Ge3La8Se5 (R-3m), v(Se)⁰ (site 3 of 3), 32-site supercell by HSE06 → DOS near EF (about ±0.4 eV) 0.325 states/eV per atom
N8Nb3Ta4Zr (P3m1) by LDA (remark: doubtful) → DOS near EF (about ±0.4 eV) 0.242 states/eV per atom